Calculated properties

- ScInB2O6 [R-3]: PET-OMat-S (machine-learned potential) bulk modulus B 151 GPa